DFT results

| Crystal | Space group | Case | Method | Remark | Result |
|---|---|---|---|---|---|
| isolated neutral La–Pb atom pair | - | lowest state found, referenced to the free atoms | scalar-relativistic ωB97M-V | not checked against measurements; lacks spin-orbit coupling, which matters here | energy relative to the separated atoms at R = 1.2 Å 166.5 eV; energy relative to the separated atoms at R = 1.3 Å 113.4 eV; energy relative to the separated atoms at R = 1.4 Å 78.33 eV; energy relative to the separated atoms at R = 1.5 Å 54.42 eV; energy relative to the separated atoms at R = 1.6 Å 37.73 eV; energy relative to the separated atoms at R = 1.8 Å 17.39 eV |
| amorphous oxide of In and Zn in the atomic ratio 1:5 | - | Zn atom (with a share of the trapped electrons; neighbours O at 1.92 and 1.98 Å; nearest metal Zn at 2.49 Å; 3.0 Å from the defect) at interstitial H (charge -1; as a hydroxyl; nearest metals Zn at 2.4 Å, Zn at 2.4 Å, Zn at 2.4 Å, Zn at 2.6 Å and Zn at 2.7 Å) | r2SCAN | such values missed their lab check; a learned potential made the glass; metals trap two of the electrons, and in HSE06 such forms are almost never as stable as charge +1; includes a lasting rearrangement of the glass | ⁶⁷Zn quadrupole coupling C_Q (eQV_zz/h) 44.4 MHz; electric-field-gradient (EFG) asymmetry η 0.63 |
| one Au atom adsorbed on the Ag(111) slab with an applied equibiaxial tensile strain of 1.5% | - | - | r²SCAN+rVV10 | - | shortest distance to an Ag atom at the transition state of the lowest-barrier hop 2.63 angstrom; height h at the TS of the most favorable hop, above the top atom of the clean surface 2.00 angstrom; Bader charge at the transition state for the most favourable hop -0.33 e; abs(m_s) of the adatom from Hirshfeld partitioning, saddle point of the lowest-barrier hop 0.00 μB |
| C on N's site with added H near the interface of Al2O3 on GaN(0001) | - | distance from interface 1 1.5 Å, within GaN, (0001) Ga-face in contact with Al2O3 | HSE06 | one site in one model; its depth differs with its charge; not checked against measurements | passivation reaction energy E_r (products minus reactants) using H2 molecules as the reference, with the Fermi level halfway between the GaN band edges -0.76 eV |
| N vacancy with added H and F near the interface of Si3N4 on the polar faces of GaN | - | distance from interface 1 1.4 Å, within GaN, (0001) Ga-face in contact with Si3N4 | r2SCAN | one site in one model; shallow levels aren't counted | charge state with minimum formation energy at the GaN VBM 3 e; stable charge q at the GaN conduction-band edge Fermi level position 1 e |
| pristine β-Si3N4(0001) | - | I atom (in H2ISi; bonded to Si, and to Si of the surface) of reacted SiH2I2 (split into H2ISi (on N and Si) and I (on Si)), surface coverage 0.67 nm⁻² | PBEsol ΔSCF on r²SCAN+rVV10 geometries | not checked against measurements; the surface is metastable, as it has a lower form; other products may be lower | I 3d5/2 BE shift (reference: I attached to Si in SiH2I2 vapor) -0.12 eV |
| Ru | P63/mmc | Mg-C pair (Mg on Ru's site and interstitial C), 96-site supercell | r2SCAN | - | distance between the magnesium and carbon atoms in the most energetically favorable arrangement found 2.11 angstrom |
| layered hexagonal (held flat) BeO with Mg on 41.7% of the cation sites | - | stress-free, one quasi-random Be28Mg20O48 cell | r²SCAN+rVV10 | - | crystal volume per cation-sublattice site 17.74 Å³; c/a 1.441 |